At the DFT (PBEsol) level, niobium stannide (Nb3Sn) [P63/mmc] shows a density of states within about 0.2 eV of the Fermi energy of 1.220 states/eV per atom. At the DFT-LDA level, PdPtGeSi [Pm] shows a density of states within about 0.2 eV of the Fermi energy of 0.278 states/eV per atom. According to DFT (PBE), Pb2RuTaO6 [Fm-3m] (at 4 GPa) has a density of states within about 0.2 eV of the Fermi energy of 0.318 states/eV per atom, a spin polarisation of the electronic states near the Fermi level of -68.92 % and a maximum local spin moment of 0.746 Bohr magnetons. At the LDA+SOC level, Pd4Ge2Si3 [Amm2] shows a density of states within about 0.2 eV of the Fermi energy of 0.346 states/eV per atom. At the LDA (VWN) level, MoGeSi [I4mm] (ε_biax = +2% in the (001) plane, all other strains zero) (remark: doubtful) shows a density of states within about 0.2 eV of the Fermi energy of 0.132 states/eV per atom. According to revPBE, C2Si3 [Cm] (-3.6% strain along [100], no Poisson relaxation) has a density of states within about 0.2 eV of the Fermi energy of 0.109 states/eV per atom. At the DFT-LDA level, B2NP [P-3m1] (at a pressure of 1 GPa) shows a density of states within about 0.2 eV of the Fermi energy of 0.097 states/eV per atom. At the DFT (PBEsol) level, Bi2CrCoO6 [P4mm] shows a density of states within about 0.2 eV of the Fermi energy of 0.348 states/eV per atom, a spin polarisation of the electronic states near the Fermi level of 78.01 % and a maximum local spin moment of 2.506 Bohr magnetons. At the DFT (PBEsol) level, hcp Ru [P63/mmc] (+3.38% shear strain between [0001] and [1-100]) shows a density of states within about 0.2 eV of the Fermi energy of 0.786 states/eV per atom, a mean Fermi velocity ⟨v_F⟩ of 6.913 10⁵ m/s, an elastic strain energy of 9.610 meV/atom and a shear stress τ of 6.835 GPa. According to LAK, ScMoAs2 [P-6m2] (at a pressure of 7.5 GPa) has a density of states within about 0.2 eV of the Fermi energy of 0.634 states/eV per atom. According to DFT (PBEsol), WSiC2 [R3m] has a density of states within about 0.2 eV of the Fermi energy of 0.395 states/eV per atom, a mean Fermi velocity ⟨v_F⟩ of 3.426 10⁵ m/s, a ħω_p (directional average) of 3.591 eV, an intraband plasma frequency ω_p (E ∥ ab) of 3.870 eV, a c-axis unscreened plasma energy of 2.955 eV and a direction-averaged ρλ of 15.59 10⁻¹⁶ Ω m². According to vdW-DF-C09, L12 ZnPt3 [Pm-3m] (on the lattice of MnPt3) has a density of states within about 0.2 eV of the Fermi energy of 0.846 states/eV per atom and a mean Fermi velocity ⟨v_F⟩ of 4.531 10⁵ m/s. According to DFT (PBEsol), Ta3Mo [P4/mmm] (-1.5% isotropic strain within the (001) plane) has a density of states within about 0.2 eV of the Fermi energy of 1.067 states/eV per atom. According to DFT (PBEsol), AgInBi [Imm2] (-1% [010] uniaxial strain) has a density of states within about 0.2 eV of the Fermi energy of 0.437 states/eV per atom, a mean Fermi velocity ⟨v_F⟩ of 9.376 10⁵ m/s and a longitudinal stress in uniaxial tension (+) or compression (−) of -0.277 GPa. According to r2SCAN meta-GGA, TaNbN2 [Pmma] (+0.5% uniaxial strain along [010]) has a density of states within about 0.2 eV of the Fermi energy of 0.163 states/eV per atom, an elastic strain energy of 0.428 meV/atom and a longitudinal stress in uniaxial tension (+) or compression (−) of 2.665 GPa. At the DFT (PBE) level, InAlPBi [R3m] (ε_biax = -4.5% in the (0001) plane, all other strains zero) shows a density of states within about 0.2 eV of the Fermi energy of 0.032 states/eV per atom.